Computed values

Within HSE06 ΔSCF on r2SCAN+rVV10 geometries, an O atom (in Cl3HOW; bonded to H and W) of the adsorbed product of the step O-WCl4* + H2O → O-WCl3(OH)* + HCl (earlier: WCl5 binds at O-H and loses Cl as HCl) on OH-terminated α-cristobalite SiO₂(101) bearing 4.9 single Si–OH groups per square nanometer (coverage 0.61 per nm²) (remark: its lab check passed, but had no case like this; the product may have lower forms; less sure, as electrons probably drifted into a level that the hole pulls down) is found to have a core-level O 1s binding energy (from the vacuum level of the adsorbate-free surface, calibrated to one measured line) of 538.05 eV and a core-level O 1s binding-energy shift (relative to the substrate's own line) of 0.10 eV.
Within DFT (r2SCAN), a Ga atom (bonded to 4 O at 1.81 to 1.88 Å) (the lower in coupling of 2 such) in InGaZnO₄ (amorphous, quench rate = 3 K/ps) (defect-free, quenched sample 5) (remark: such values missed their lab check; a learned potential made the glass) is found to have a quadrupole coupling C_Q of ⁷¹Ga of -17.2 MHz and a field-gradient asymmetry η of 0.56.
Within harmonic transition-state theory on r2SCAN+rVV10//rev-vdW-DF2, CH₃CH₂OH* → CH₃CHOH* + H* on Mo(110) precovered with 5.3 Br/nm² (1.12 nm² cell) (remark: the same calculation in rev-vdW-DF2 missed its lab check on clean surfaces' barriers; the barrier may be too high, as the path starts above the reactants' lowest state; the layer rearranges into a higher form than its reference, and a lower one may exist; any barrier to entering the layer is left out) is found to have a log10 of the reaction probability per collision from the gas (300 °C, if the layer doesn't block it) of -4.5.
Within r2SCAN+rVV10, a free-standing (101) film of 16 cation layers cut from polar orthorhombic (Pca21) HfO2 (polar axis c, bare, faces named by its polarization as cut) (remark: not checked against measurements; the film left that phase as it relaxed, and what it became depends on the search; the phase may yet survive in DFT; a lower form may have been missed) is found to have a mean bond length in cation layer 7 (counted from the polarization's positive face) of 2.138 Å, a mean bond length in cation layer 8 (counted from the polarization's positive face) of 2.113 Å, a mean bond length in cation layer 9 (counted from the polarization's positive face) of 2.127 Å, a mean bond length in cation layer 10 (counted from the polarization's positive face) of 2.128 Å, a mean bond length in cation layer 11 (counted from the polarization's positive face) of 2.129 Å and a mean bond length in cation layer 12 (counted from the polarization's positive face) of 2.129 Å.
Within hybrid DFT (HSE06), interstitial Mn in diamond cubic Si in Fd-3m (with the pure elements as reservoirs) (remark: a lower state may be missing; a hybrid suits this metal reservoir poorly; not checked against measurements) is found to have a formation energy with Fermi level in mid gap of 1.26 eV, a most stable charge with Fermi level in mid gap of 1 e, a formation energy with Fermi level at valence band top (charge +2) of 0.29 eV, a formation energy with Fermi level at valence band top (charge +1) of 0.69 eV and a formation energy with Fermi level at valence band top (charge 0) of 1.65 eV.
Within rev-vdW-DF2, the reaction Al(CH3)2(Cp)* → Al(CH3)(Cp)* + CH3* on Al-terminated RuAl(100) is found to have a Al-C distance in the transition state (breaking bond) of 3.65 Å, a magnitude of the transition state's imaginary frequency (rigid slab) of 242 cm-1, a net Bader charge on the adsorbate in the transition state of -1.83 e and a zero-point correction to the forward barrier of -0.04 eV.
Within transition-state theory on PBEsol with r2SCAN+rVV10's prefactor, a single W adatom on one layer of pseudomorphic Pd on Ru(0001) (remark: not checked against measurements; functionals disagree on its spin; the added element's arrangement is assumed) is found to have a rate per path of hopping in the easiest direction (25 °C) of 1.2e+08 s⁻¹, a rate per path of hopping in the easiest direction (100 °C) of 8.2e+08 s⁻¹, a rate per path of hopping in the easiest direction (250 °C) of 7.6e+09 s⁻¹ and a rate per path of hopping in the easiest direction (400 °C) of 2.6e+10 s⁻¹.
Within transition-state theory on rev-vdW-DF2//r2SCAN+rVV10, the reaction O-H* + Ru(tmm)(CO)3 → O-Ru(CO)3(tmm·H)* (Ru(tmm)(CO)3 = tricarbonyl(trimethylenemethane)ruthenium) at a full inhibitor layer of butanethiol (bound by BuSH + OH* → C4H9S* + H2O; 5.6 per nm²), less one molecule per cell, on Cu₂O(100) with 5.6×10¹⁴ cm⁻² bridging OH (copper native oxide model) (1.43 nm² cell, gas at 10 Pa) (remark: not checked against measurements; from a constrained structure, not a true saddle; the final products' energy is unknown; with estimated vibrations) is found to have a log10 of the net rate per site in s⁻¹, ignoring competing reactions (150 °C) of -51.7, a log10 of the net rate per site in s⁻¹, ignoring competing reactions (250 °C) of -42.0 and a log10 of the net rate per site in s⁻¹, ignoring competing reactions (350 °C) of -35.4.
Within CCSD(T)//ωB97X-D3(BJ), the splitting of a free SiCl₃(NH₃) molecule into neutral SiCl₂(NH₃) and Cl fragments (remark: not checked against measurements) is found to have a bond dissociation energy at 0 K of 2.20 eV.
the initial complex formed between SiHCl₃ and (CH₃)₂NNH₂ in the gas phase before protolytic cleavage to SiCl₃NHN(CH₃)₂ and H₂ (singlet) was studied in ωB97X-D3(BJ), where its Si-H distance (bond that the reaction breaks) equals 1.48 Å, its Si-H Mayer bond order (bond that the reaction breaks) equals 0.90, its H-N distance (bond that the reaction breaks) equals 1.02 Å, its H-N Mayer bond order (bond that the reaction breaks) equals 0.97, its Si-N distance (bond that the reaction forms) equals 2.18 Å and its Si-N Mayer bond order (bond that the reaction forms) equals 0.53.
polar orthorhombic (Pca21) HfO₂ with Ca on 9.38% of the cation sites and compensating vacancies on 4.69% of the O sites (stress-free, one quasi-random Hf29Ca3O61 cell, single domain, axis 1 the long one and 3 along the polarization as counted from fluorite) was studied in hybrid DFT (HSE06) (remark: not checked against measurements; the polar phase is strongly distorted; a more distorted form of the stress-free polar phase is lower), where its piezoelectric constant d33 equals 0.9 pm/V, its piezoelectric constant d31 equals 5.6 pm/V, its piezoelectric constant d32 equals -6.2 pm/V, its piezoelectric constant d15 equals 6.1 pm/V, its piezoelectric constant d24 equals 8.4 pm/V and its piezoelectric constant d33,f of a clamped film (along c) equals 0.10 pm/V.
The reaction [C4H9O3P]H* + RuCp2 → [C4H9O3P]Ru(C5H5)* + CpH (RuCp2 = bis(cyclopentadienyl)ruthenium) at a full inhibitor layer of butylphosphonic acid (bound by BuPO3H2 → PC4H10O3* + ½ H2; 5.4 per nm²) on bare Cu(111) (1.48 nm² cell) was studied in optB88-vdW//r2SCAN+rVV10 (remark: not checked against measurements; from a constrained structure, not a true saddle), where its transition-state energy (relative to the separated reactants) equals 5.50 eV and its activation barrier (from the adsorbed state) equals 6.08 eV.
Within r2SCAN+rVV10, a supported Sn_3 cluster on bare α-Al₂O₃(0001) (lowest flat-lying form) is found to have a shortest Sn-Sn distance within the cluster of 3.09 Å, a shortest distance to a surface O atom of 2.30 Å, a net Bader charge on the cluster of 0.39 e, a net Hirshfeld spin moment on the cluster of 0.0 μB and an adhesion energy against the free cluster frozen in this shape (positive if bound) of 3.43 eV.
Within ωB97M-V without VV10//ωB97X-D3(BJ), gaseous RhOBr2 (name: dibromooxorhodium) is found to have a dipole moment of 0.28 D.
Within r2SCAN+rVV10, one triplet O2 molecule in amorphous Si₄₀O₄₀N₁₈C₁₀H₁₄ cell representing SiOCN with 11 at.% H (at one cell's lowest site, centred 2.92 Å from the nearest atom of the undisturbed glass, closest contact O to H 2.56 Å, at rest) (remark: the glass is a bond-switching model; the search can miss sites where the gas takes an electron or reacts) is found to have a harmonic wavenumber of the guest with the glass held still (highest mode) of 1630 cm-1, a harmonic wavenumber of the guest with the glass held still (2nd highest mode) of 80 cm-1, a harmonic wavenumber of the guest with the glass held still (3rd highest mode) of 70 cm-1, a harmonic wavenumber of the guest with the glass held still (4th highest mode) of 60 cm-1, a harmonic wavenumber of the guest with the glass held still (5th highest mode) of 50 cm-1 and a harmonic wavenumber of the guest with the glass held still (6th highest mode) of 40 cm-1.
An O atom (bonded to 2 In and 2 Zn; 3.15 Å from the defect) at interstitial H (charge -1; as H on metal; nearest metals Zn at 1.6 Å, Zn at 1.9 Å, Zn at 2.6 Å, Ga at 2.8 Å and Zn at 3.2 Å) in amorphous In-Ga-Zn oxide (In:Ga:Zn = 1:1:2) was studied in HSE06 on r2SCAN geometries (remark: such values missed their lab check; a learned potential made the glass; usually not the lowest form at this charge), where its quadrupole coupling C_Q of ¹⁷O equals -1.84 MHz.